Relaxed structures from a DFT study of interstitial H near the interface of Al2O3 on In-terminated InAs(001)

They can include metastable forms and reference structures, such as a clean host or a free molecule. Learned potentials proposed many of the starting structures, and made any amorphous part.

A periodic cell (Al62As40H3In48O104, net moment 1 μB), relaxed in HSE06:
257
Lattice="12.2171 0 0 0 12.2171 0 -0.1269 -0.2775 28.9809" pbc="T T T"
In 3.296 5.46 0.012
In 2.692 0.173 0.313
In 6.321 8.758 0.485
In 11.949 9.015 0.516
In 6.152 3.017 0.624
In 8.948 6.138 0.562
In 9.274 11.795 0.637
As 1.402 4.19 1.435
As 4.467 7.319 1.632
As 1.466 10.576 1.779
As 10.744 1.332 1.886
As 4.405 1.484 1.859
As 7.418 10.596 1.988
As 7.556 4.582 2.134
As 10.632 7.409 2.087
In 0.075 5.778 3.222
In 3.023 8.958 3.183
In 2.86 3.003 3.328
In 9.155 2.909 3.36
In 9.045 9.032 3.409
In 0.038 12.075 3.435
In 5.893 12.143 3.432
In 5.906 6.04 3.489
As 1.523 7.411 4.758
As 1.493 1.417 4.947
As 7.557 1.396 4.869
As 4.409 4.441 4.935
As 10.706 4.407 4.869
As 7.523 7.529 4.942
As 4.448 10.467 4.862
As 10.621 10.565 4.881
In 12.097 8.871 6.248
In 9.082 5.919 6.342
In 6.01 2.907 6.399
In 12.153 2.904 6.446
In 6.043 9.066 6.444
In 2.951 12.005 6.445
In 9.074 12.073 6.414
In 2.957 5.997 6.473
As 4.516 1.351 7.94
As 10.573 1.416 7.938
As 7.554 4.434 7.908
As 10.586 7.421 7.89
As 1.44 4.436 7.977
As 4.568 7.488 7.957
As 7.558 10.581 7.983
As 1.16 10.228 8.177
H 0.281 9.318 9.097
In 3.003 2.904 9.45
In 9.101 8.992 9.434
In 6.062 -0.085 9.525
In 12.066 -0.075 9.489
In 9.06 2.946 9.471
In 6.074 5.941 9.495
In 12.089 5.922 9.485
In 3.125 9.022 9.506
As 1.523 7.442 10.87
As 1.436 1.405 10.987
As 4.542 4.374 10.998
As 7.598 7.474 11.013
As 10.595 10.546 10.976
As 7.571 1.46 11.056
As 10.577 4.392 11.078
As 4.524 10.627 11.055
In 0.038 9.001 12.336
In 2.957 5.914 12.424
In 6.044 9.007 12.51
In 9.092 12.083 12.498
In 2.962 -0.042 12.567
In 12.096 2.815 12.588
In 6.02 2.915 12.65
In 9.107 5.983 12.618
As 4.386 7.503 13.905
As 10.845 7.503 13.888
As 1.44 4.413 13.998
As 1.419 10.557 13.968
As 7.494 10.649 13.964
As 10.65 1.217 14.193
As 4.461 1.396 14.219
As 7.468 4.532 14.201
In 9.225 9.142 15.159
In 8.768 2.582 15.383
In 0.008 5.952 15.531
In 2.949 9.139 15.523
In 3.185 3.281 15.551
In 5.722 6.012 15.626
H 8.259 7.702 15.637
In 12.016 11.657 15.713
In 5.883 11.885 15.721
O 7.198 1.328 16.013
O 4.741 10.086 16.121
O 10.996 9.904 16.266
O 4.009 5.017 16.504
O 10.896 5.136 16.754
O 6.399 7.548 16.906
O 1.393 6.716 16.985
O 3.782 7.702 17.133
O 1.168 0.067 17.223
Al 5.174 8.759 17.21
O 8.328 9.798 17.277
O 2.39 2.602 17.355
O 8.929 2.655 17.425
O 1.746 9.624 17.475
Al 3.033 6.105 17.581
O 9.743 7.717 17.603
Al 7.957 8.066 17.592
Al 7.262 1.35 17.78
O 11.46 1.792 17.804
O 8.161 5.323 17.828
Al 9.8 5.944 17.756
O 6.009 0.068 17.933
Al 0.924 1.675 17.942
Al 10.724 9.193 17.852
Al 1.33 8.073 18.13
O 8.66 0.454 18.448
Al 1.851 11.141 18.38
Al 8.671 10.949 18.538
Al 8.213 3.768 18.576
O 5.709 9.621 18.603
Al 9.983 1.75 18.716
O 6.723 2.78 18.742
O 10.43 10.661 18.807
O 11.994 8.455 18.908
O 3.422 11.471 18.907
Al 2.93 3.136 18.974
O 2.612 4.875 18.951
Al 5.097 11.23 18.987
O 2.429 7.355 19.306
O 7.559 7.706 19.314
O 5.533 5.124 19.439
O 10.027 5.889 19.498
O 1.59 2.13 19.604
O 9.205 3.034 19.862
Al 6.381 6.506 19.907
O 0.781 11.535 19.872
O 8.031 10.223 19.959
O 4.229 2.644 20.09
Al 5.798 3.538 20.056
Al 6.566 9.16 20.195
Al 11.189 11.514 20.155
O 10.613 0.937 20.309
O 0.234 6.185 20.339
O 5.267 7.823 20.348
Al 1.943 5.701 20.419
O 11.542 3.398 20.482
Al 11.138 5.044 20.549
Al 3.561 7.913 20.546
Al 11.635 7.825 20.562
O 5.538 10.79 20.757
Al 9.074 6.616 20.852
Al 0.825 2.801 21.045
O 9.893 8.165 20.96
O 2.976 9.422 21.23
O 7.47 6.079 21.253
Al 1.535 -0.052 21.404
Al 10.093 2.394 21.366
Al 8.922 9.738 21.431
O 3.099 6.508 21.496
O 10.599 10.541 21.524
O 3.29 0.095 21.611
Al 4.228 1.65 21.643
O 6.696 3.585 21.582
O 1.71 4.235 21.571
O 5.925 1.091 21.658
O 10.122 5.531 21.885
O 7.352 8.811 21.932
Al 4.08 10.662 21.917
O 0.298 8.287 21.957
O 0.828 1.402 22.103
Al 6.595 11.743 22.24
O 8.768 1.676 22.348
O 8.269 11.169 22.349
O 0.843 10.94 22.448
Al 1.657 9.343 22.5
Al 7.074 2.178 22.609
Al 7.088 5.148 22.721
O 3.835 2.708 22.932
O 10.986 2.973 22.925
O 5.283 5.17 22.997
Al 4.037 6.409 22.96
Al 11.422 10.772 23.09
O 4.83 7.917 23.152
O 5.356 10.938 23.16
Al 8.978 0.201 23.445
Al 1.505 4.586 23.354
O 0.135 5.621 23.418
Al 6.537 8.158 23.379
O 10.85 0.218 23.501
O 8.464 4.345 23.521
Al 12.069 1.7 23.644
Al 10.448 4.976 23.594
O 3.013 10.405 23.59
O 7.155 0.584 23.786
Al 0.024 7.443 23.796
O 1.79 8.238 23.828
Al 4.795 3.736 23.915
O 2.85 5.577 24.04
O 7.234 6.626 23.968
O 6.346 2.856 24.181
O 11.501 9.384 24.166
O 1.078 3.141 24.264
O 10.481 6.745 24.288
Al 4.266 11.311 24.44
O 4.49 0.682 25.049
O 6.574 9.089 24.958
O 8.935 11.346 24.95
Al 8.341 3.635 25.124
Al 2.664 9.184 25.058
O 0.619 0.909 25.235
Al 6.495 1.289 25.329
O 10.075 4.157 25.332
O 4.503 4.517 25.546
Al 7.493 10.471 25.532
Al 3.427 5.963 25.721
O 0.392 7.542 25.681
Al 7.317 6.403 25.757
O 3.567 7.765 25.761
O 4.213 10.157 25.774
O 8.181 2.017 25.896
Al 1.315 2.463 25.866
Al 11.988 9.282 25.889
Al 10.45 6.9 26.016
O 1.435 10.165 25.996
O 7.256 4.628 26.159
Al 5.204 8.445 26.153
O 6.452 11.736 26.216
O 11.386 10.928 26.422
Al 0.68 11.79 26.411
O 5.826 6.864 26.511
O 8.748 7.097 26.486
Al 9.703 11.179 26.549
Al 4.105 1.382 26.621
O 5.641 2.241 26.696
O 2.765 2.364 26.727
Al 5.668 4.033 26.765
Al 10.916 4.04 26.856
O 10.729 8.44 26.907
O 8.435 9.959 26.922
O 0.199 3.145 27.015
O 11.417 5.723 27.045
O 2.315 5.676 27.064
Al 5.116 10.978 27.103
Al 0.768 6.616 27.156
Al 8.726 1.799 27.607
O 4.052 -0.034 27.743
O 9.473 0.205 27.716
Al 9.111 8.563 27.746
O 5.514 9.396 27.71
O 10.086 2.886 27.914
O 0.964 0.361 27.995
H 9.162 5.034 28.097
O 5.019 4.257 28.393
O 0.953 7.59 28.538
O 7.542 1.672 28.837
In 11.963 2.064 28.803
O 8.025 7.732 28.923
O 10.033 9.72 28.965

A periodic cell (Al62As40H3In48O104, charge -1), relaxed in HSE06:
257
Lattice="12.2171 0 0 0 12.2171 0 -0.1269 -0.2775 28.9809" pbc="T T T"
In 3.3 5.477 0.022
In 2.694 0.183 0.317
In 6.331 8.779 0.491
In 11.961 9.03 0.545
In 6.157 3.05 0.642
In 8.948 6.151 0.576
In 9.298 11.796 0.644
As 1.411 4.209 1.451
As 4.463 7.35 1.626
As 1.47 10.6 1.801
As 10.752 1.354 1.874
As 4.41 1.498 1.853
As 7.432 10.613 1.988
As 10.632 7.421 2.098
As 7.553 4.608 2.159
In 3.026 8.975 3.215
In 2.874 3.008 3.344
In 0.076 5.806 3.258
In 9.159 2.916 3.368
In 9.053 9.047 3.433
In 5.907 12.163 3.43
In 5.876 6.063 3.498
In 0.03 12.107 3.452
As 1.54 7.43 4.781
As 7.563 1.409 4.874
As 10.727 4.386 4.871
As 7.493 7.554 4.93
As 4.468 10.503 4.867
As 10.626 10.593 4.884
As 1.485 1.452 4.961
As 4.393 4.464 4.953
In 9.09 5.939 6.278
In 12.182 8.978 6.275
In 6.019 2.935 6.4
In 2.992 12.069 6.411
In 9.059 12.069 6.435
In -0.016 2.966 6.533
In 2.892 5.953 6.537
In 6.049 9.091 6.481
As 10.603 7.484 7.737
As 4.51 1.388 7.934
As 10.598 1.393 7.929
As 7.579 4.461 7.894
As 4.536 7.5 7.938
As 1.437 10.523 7.875
As 7.597 10.551 8.03
As 1.297 4.582 8.131
In 9.056 2.904 9.447
In 2.925 2.952 9.396
In 3.049 9.09 9.407
In 12.126 12.055 9.413
In 6.042 5.948 9.474
In 9.196 8.883 9.486
In 6.048 12.112 9.495
In 11.758 6.24 9.77
H 10.617 7.399 10.771
As 1.591 7.481 10.85
As 1.441 1.367 10.948
As 7.548 1.442 11.034
As 4.537 4.346 10.967
As 7.556 7.46 11.005
As 10.634 10.548 10.95
As 4.495 10.616 11.015
As 10.554 4.275 11.108
In 0.028 8.955 12.305
In 2.996 5.922 12.39
In 2.971 -0.045 12.54
In 9.159 5.999 12.544
In 6.011 9.006 12.473
In 9.112 12.088 12.455
In 12.117 2.748 12.578
In 6.027 2.918 12.633
As 4.395 7.497 13.914
As 10.852 7.495 13.91
As 1.421 10.55 13.939
As 7.502 10.638 13.918
As 1.44 4.417 13.957
As 10.647 1.198 14.197
As 4.466 1.389 14.202
As 7.487 4.542 14.171
In 9.225 9.143 15.143
In 8.76 2.584 15.358
In 3.182 3.281 15.515
In 0.012 5.937 15.525
In 2.955 9.154 15.493
In 5.751 5.993 15.607
H 8.254 7.711 15.66
In 12.037 11.641 15.685
In 5.902 11.873 15.69
O 7.204 1.317 16.001
O 4.748 10.082 16.12
O 10.995 9.908 16.261
O 4.017 5.009 16.482
O 10.921 5.133 16.781
O 6.387 7.533 16.915
O 1.399 6.707 16.983
O 1.166 0.077 17.218
O 3.765 7.705 17.153
Al 5.166 8.75 17.207
O 2.393 2.615 17.34
O 8.312 9.805 17.263
O 8.927 2.651 17.409
Al 3.04 6.092 17.544
O 1.748 9.632 17.468
O 9.745 7.724 17.605
Al 7.957 8.066 17.569
Al 7.269 1.347 17.765
O 11.469 1.819 17.808
O 8.172 5.327 17.822
Al 9.81 5.952 17.754
Al 10.738 9.192 17.842
O 6.019 0.064 17.924
Al 0.93 1.688 17.927
Al 1.35 8.075 18.117
O 8.668 0.454 18.441
Al 1.854 11.149 18.368
Al 8.672 10.948 18.523
Al 8.218 3.768 18.559
O 5.698 9.617 18.601
Al 9.986 1.755 18.703
O 6.729 2.778 18.732
O 10.43 10.656 18.802
O 2.626 4.889 18.94
O 12.006 8.454 18.896
O 3.423 11.481 18.906
Al 2.939 3.148 18.956
Al 5.098 11.232 18.972
O 2.409 7.372 19.333
O 7.562 7.714 19.303
O 5.545 5.125 19.429
O 10.03 5.898 19.498
O 1.6 2.143 19.593
O 9.212 3.041 19.85
Al 6.389 6.511 19.893
O 0.782 11.543 19.864
Al 5.808 3.54 20.043
O 8.032 10.229 19.951
O 4.235 2.652 20.078
Al 11.19 11.518 20.143
Al 6.57 9.162 20.183
O 10.615 0.942 20.301
O 0.234 6.186 20.341
O 5.273 7.823 20.35
Al 1.951 5.722 20.405
O 11.545 3.402 20.49
Al 11.138 5.049 20.546
Al 11.644 7.829 20.549
Al 3.566 7.921 20.546
O 5.542 10.801 20.749
Al 9.078 6.624 20.848
Al 0.838 2.813 21.033
O 9.9 8.171 20.956
O 7.474 6.085 21.245
O 2.986 9.432 21.229
Al 1.536 -0.04 21.393
Al 10.097 2.398 21.357
Al 8.926 9.744 21.42
O 3.111 6.512 21.496
O 10.602 10.55 21.515
O 3.291 0.107 21.604
Al 4.231 1.661 21.632
O 6.7 3.59 21.573
O 1.719 4.248 21.561
O 5.927 1.098 21.653
O 10.121 5.534 21.882
O 0.302 8.296 21.948
O 7.358 8.816 21.925
Al 4.084 10.677 21.907
O 0.83 1.414 22.094
Al 6.598 11.748 22.227
O 8.77 1.68 22.337
O 8.273 11.174 22.342
O 0.847 10.951 22.439
Al 1.661 9.354 22.491
Al 7.078 2.185 22.603
Al 7.092 5.152 22.711
O 3.836 2.718 22.923
O 10.98 2.981 22.929
O 5.29 5.174 22.996
Al 4.045 6.414 22.959
Al 11.426 10.782 23.079
O 4.837 7.921 23.157
O 5.36 10.946 23.152
Al 1.515 4.597 23.344
Al 8.98 0.207 23.438
O 0.143 5.63 23.413
Al 6.545 8.163 23.373
O 10.853 0.226 23.492
O 8.462 4.345 23.516
Al 12.07 1.711 23.637
Al 10.456 4.978 23.588
O 3.014 10.417 23.585
O 7.16 0.59 23.779
Al 0.029 7.453 23.79
O 1.794 8.249 23.819
Al 4.796 3.74 23.912
O 2.857 5.586 24.04
O 7.243 6.631 23.958
O 6.344 2.858 24.173
O 11.505 9.396 24.157
O 1.083 3.152 24.253
O 10.487 6.753 24.278
Al 4.271 11.317 24.433
O 8.938 11.352 24.947
O 4.491 0.688 25.041
O 6.58 9.096 24.951
Al 8.346 3.642 25.121
Al 2.663 9.195 25.052
O 0.616 0.923 25.229
Al 6.498 1.296 25.322
O 10.078 4.172 25.328
O 4.504 4.519 25.543
Al 7.496 10.478 25.527
Al 3.438 5.974 25.724
Al 7.315 6.405 25.748
O 0.399 7.556 25.673
O 3.563 7.778 25.758
O 4.217 10.165 25.767
O 8.186 2.024 25.887
Al 1.318 2.476 25.858
Al 11.987 9.294 25.882
Al 10.447 6.907 26.005
O 1.435 10.18 25.987
Al 5.204 8.453 26.143
O 7.256 4.632 26.153
O 6.453 11.742 26.208
O 11.387 10.942 26.417
Al 0.68 11.804 26.408
O 5.815 6.865 26.485
O 8.745 7.097 26.479
Al 4.108 1.385 26.616
Al 9.702 11.185 26.551
O 5.642 2.245 26.685
O 2.769 2.368 26.713
Al 5.668 4.034 26.763
Al 10.923 4.054 26.851
O 10.721 8.452 26.88
O 8.434 9.964 26.918
O 0.211 3.167 27.008
O 11.421 5.738 27.036
O 2.32 5.693 27.066
Al 5.12 10.983 27.099
Al 0.771 6.634 27.15
Al 8.73 1.812 27.604
O 4.053 -0.031 27.736
O 9.457 0.21 27.715
Al 9.116 8.57 27.741
O 5.521 9.4 27.701
O 10.098 2.892 27.9
O 0.97 0.377 27.988
H 9.178 5.046 28.112
O 5.02 4.27 28.388
O 0.945 7.621 28.523
O 7.538 1.72 28.824
In 11.984 2.093 28.808
O 8.028 7.742 28.915
O 10.05 9.727 28.949
